Compound; Method; NV (300 K) [per cm³]; ΔE to next VB (same spin) [eV]; Energy separation between the spin-up and spin-down valence-band maxima [eV]
pyrochlore Dy₂O₇V₂; r²SCAN+U; 1.5e+21; 0.00; 1.30